DFT results

Within PBEsol ΔSCF on r2SCAN+rVV10 geometries, a Cl atom (bonded to B) of intact adsorbed BCl3 on Ru(0001) surface with a 1/4 ML p(2×2) oxygen adlayer in hcp hollow sites (coverage 0.99 per nm²) (remark: not checked against measurements; at best metastable, as a reacted form is lower) is found to have a Cl 2p3/2 BE shift (after adding the work function of the surface without adsorbates, reference: Cl attached to B in BCl3 vapor) of -2.83 eV.

A Cl atom (bonded to Ti, and to In of the surface) of intact adsorbed TiCl4 on InGaZnO4 (amorphous, bare surface) (coverage 0.86 per nm²) was studied in HSE06 ΔSCF on r2SCAN+rVV10 geometries (remark: not checked against measurements; one small patch, and a learned potential made the glass), where its ΔBE(Cl 2p3/2) vs. Cl bonded to Ti in TiCl4(g) equals -1.25 eV.

Within r2SCAN ΔSCF on r2SCAN+rVV10 geometries, a Cl atom (bonded to 3 F, and to N of the surface) of intact adsorbed ClF3 on β-Si3N4(0001) termination carrying 6.0 NH2 + 6.0 NH per nm² (coverage 0.67 per nm²) (remark: not checked against measurements; at best metastable, as a reacted form is lower; less sure, as electrons probably drifted into a level that the hole pulls down) is found to have a ΔBE(Cl 2p3/2) vs. gas-phase ClF3 (reference Cl bonded to 3 F) of -5.64 eV and a final-state contribution to the Cl 2p3/2 core-level shift relative to Cl bonded to 3 F in gas-phase ClF3 of -2.66 eV.

Within PBEsol ΔSCF on r2SCAN+rVV10 geometries, a Cl atom (in Cl5Si2; bonded to Si; accepting an H bond from O; Cl-Si 2.10 Å; one of 2 alike) of the adsorbed product of the step O-H* + Si2Cl6 → O-Si(SiCl3)Cl2* + HCl (SiCl3 = trichlorosilyl) on hydroxylated α-Al2O3(0001), with 15.3 bridging OH per nm² (coverage 0.73 per nm²) (remark: not checked against measurements; the product may have lower forms) is found to have a ΔBE(Cl 2p3/2) vs. Cl bonded to Si in Si2Cl6(g) of -3.09 eV.

A Cl atom (bonded to Mo, and to Al of the surface; one of 2 alike) of intact adsorbed MoO2Cl2 on clean Al(111) (coverage 0.91 per nm²) was studied in RPBE ΔSCF on r2SCAN+rVV10 geometries (remark: not checked against measurements; partly dissociated, with a bond stretched by over 18%; at best metastable, as a reacted form is lower), where its Cl 2p3/2 BE shift (after adding the work function of the surface without adsorbates, reference: Cl attached to Mo in MoO2Cl2 vapor) equals -3.87 eV.

Within HSE06 ΔSCF on r2SCAN+rVV10 geometries, a Cl atom (in Cl3Hf; bonded to Hf, and to Hf of the surface; one of 2 alike) of the adsorbed product of the step HfCl4 → HfCl3* + Cl* on bare monoclinic HfO2(-111) (coverage 0.76 per nm²) (remark: not checked against measurements; the product may have lower forms) is found to have a ΔBE(Cl 2p3/2) vs. Cl bonded to Hf in HfCl4(g) of -2.17 eV.

A Cl atom (in AlCl; bonded to Al) of the adsorbed product of the step O-H* + O-AlMeCl* → (O)2AlCl* + CH4 (earlier: AlMe2Cl monomer binds at O-H and loses Me as CH4) on amorphous SiO2 with 4.1 OH groups/nm² (coverage 0.69 per nm²) was studied in r2SCAN ΔSCF on r2SCAN+rVV10 geometries (remark: not checked against measurements; one small patch, and a learned potential made the glass; the surface is metastable, as it has a lower form; the product may have lower forms), where its core-level Cl 2p3/2 binding-energy shift (relative to Cl bonded to Al in gaseous AlMe2Cl) equals -0.43 eV, its initial-state part of the Cl 2p3/2 shift (relative to Cl bonded to Al in gaseous AlMe2Cl) equals 0.11 eV and its final-state (screening) part of the Cl 2p3/2 shift (relative to Cl bonded to Al in gaseous AlMe2Cl) equals -0.54 eV.

A Cl atom (bonded to Si, and to Si of the surface) of intact adsorbed SiMe3Cl on pristine p(2×2)-reconstructed Si(100) with buckled dimers (coverage 0.85 per nm²) was studied in PBEsol ΔSCF on r2SCAN+rVV10 geometries (remark: not checked against measurements; at best metastable, as a reacted form is lower), where its Cl 2p3/2 core-level shift vs. Si-bonded Cl in gaseous Me3SiCl equals 0.05 eV.